Q: What does r2SCAN+SOC give for substitutional titanium on the niobium site in A15 Nb3Sn [Pm-3n, cubic] (1 in 24) (remark: doubtful: the cells may differ in a second way, such as a distortion that only some of them made, so their differences needn't come from the stated change)?
A: The D(E) averaged from about 0.4 eV below to about 0.4 eV above EF is 1.101 states/eV per atom.

Task: estimate the OFR2 result for Mo3 S4 Ta1 Te4 [Pm, monoclinic].
Answer: D(E) averaged from about 0.4 eV below to about 0.4 eV above EF 0.310 states/eV per atom

Q: What does r2SCAN+SOC give for Ti3Te [Pm-3n]?
A: The D(E) averaged from about 0.4 eV below to about 0.4 eV above EF is 1.280 states/eV per atom.

Task: estimate the DFT-HSE06 result for In2 Se1 [P63/mmc, hexagonal] (remark: doubtful).
Answer: D(E) averaged from about 0.4 eV below to about 0.4 eV above EF 0.236 states/eV per atom

Task: estimate the MVS result for P substituting for N in Zr4BN2 [P21/m] (1 in 8).
Answer: D(E) averaged from about 0.4 eV below to about 0.4 eV above EF 0.393 states/eV per atom

Q: What does DFT-HSE06 give for substitutional lithium on the ruthenium site in L12 NbRu3 (1 in 24)?
A: The D(E) averaged from about 0.4 eV below to about 0.4 eV above EF is 0.800 states/eV per atom.

Task: estimate the DFT-PBEsol result for substitutional gold on the palladium site in P1 Pd1 Sc1 [P31m, trigonal] (1 in 9) (remark: doubtful: the average over energy may be far from the value at the Fermi level itself, and can even change the other way).
Answer: D(E) averaged from about 0.4 eV below to about 0.4 eV above EF 0.223 states/eV per atom

Task: estimate the rev-vdW-DF2 result for a neutral missing hafnium atom (next to 2 B and 4 C) in B1 C3 Hf4 [Pm-3m, cubic] (32-atom cell).
Answer: D(E) averaged from about 0.4 eV below to about 0.4 eV above EF 0.315 states/eV per atom

Q: What does MGGAC give for a neutral interstitial nitrogen atom in Cu1 Se8 Ti4 [I-4m2, tetragonal] (26-atom cell)?
A: The D(E) averaged from about 0.4 eV below to about 0.4 eV above EF is 0.423 states/eV per atom.

Q: What does SG4 give for substitutional mercury on the zinc site in Ba3 Sn2 Zn2 [C2/m, monoclinic] (1 in 8)?
A: The D(E) averaged from about 0.4 eV below to about 0.4 eV above EF is 0.675 states/eV per atom.

Task: estimate the DFT (LDA) result for MgCd5Ga2 [Amm2].
Answer: D(E) averaged from about 0.4 eV below to about 0.4 eV above EF 0.343 states/eV per atom

Q: What does DFT-HSE06 give for substitutional zinc on the aluminum site in tetragonal Pt3Al [P4/mbm, tetragonal] (25% Zn)?
A: The D(E) averaged from about 0.4 eV below to about 0.4 eV above EF is 0.457 states/eV per atom.

Q: What does DFT-HSE06 give for Al1 Au2 Pd3 [C2/m, monoclinic]?
A: The D(E) averaged from about 0.4 eV below to about 0.4 eV above EF is 0.220 states/eV per atom.

Q: What does DFT-r2SCAN give for Nb substituting for Cd in CdSe [Fm-3m] (1 in 16)?
A: The D(E) averaged from about 0.4 eV below to about 0.4 eV above EF is 0.291 states/eV per atom.

Task: estimate the DFT-r2SCAN result for substitutional palladium on the platinum site in Ge1 Hf1 Pt1 [P31m, trigonal] (1 in 9).
Answer: D(E) averaged from about 0.4 eV below to about 0.4 eV above EF 0.355 states/eV per atom

Q: What does DFT-r2SCAN give for a neutral missing palladium atom (site 3 of 5) in Cu1 Pd14 Ta1 [P4/mmm, tetragonal] (32-atom cell)?
A: The D(E) averaged from about 0.4 eV below to about 0.4 eV above EF is 0.976 states/eV per atom.

Task: estimate the optPBE-vdW result for substitutional zinc on the aluminum site in Al2 Pt3 Zr1 [P63/mmc, hexagonal] (1 in 12).
Answer: D(E) averaged from about 0.4 eV below to about 0.4 eV above EF 0.429 states/eV per atom

Q: What does SOGGA give for substitutional niobium on the aluminum site in NiAs-type AlP [P63/mmc, hexagonal] (1 in 24)?
A: The D(E) averaged from about 0.4 eV below to about 0.4 eV above EF is 0.235 states/eV per atom.

Q: What does HSE03 give for a neutral Sn vacancy (site 7 of 7) in Sn7Ge4Si [P3m1] (36-atom cell)?
A: The D(E) averaged from about 0.4 eV below to about 0.4 eV above EF is 0.228 states/eV per atom.

Task: estimate the AM05 result for Zr substituting for Ta (next to 4 Mo and 10 Ta) in Ta5Mo2 [R-3m] (20% Zr).
Answer: D(E) averaged from about 0.4 eV below to about 0.4 eV above EF 1.022 states/eV per atom

Task: estimate the r2SCAN+D3(BJ)-ATM+SOC result for substitutional lutetium on the iridium site in A15 Nb3Ir (6.25% Lu).
Answer: D(E) averaged from about 0.4 eV below to about 0.4 eV above EF 0.673 states/eV per atom

Q: What does DFT-r2SCAN give for Ba2 Cu1 N1 Pd1 [P4/mmm, tetragonal]?
A: The D(E) averaged from about 0.4 eV below to about 0.4 eV above EF is 0.254 states/eV per atom.

Q: What does r2SCAN+rVV10 give for substitutional zinc on the aluminum site in Al1 N1 Y3 [Pm-3m, cubic] (1 in 7)?
A: The D(E) averaged from about 0.4 eV below to about 0.4 eV above EF is 0.361 states/eV per atom.

Task: estimate the DFT-r2SCAN result for a neutral missing hafnium atom (site 3 of 3) in Hf5 Te8 [C2/m, monoclinic] (26-atom cell).
Answer: D(E) averaged from about 0.4 eV below to about 0.4 eV above EF 0.338 states/eV per atom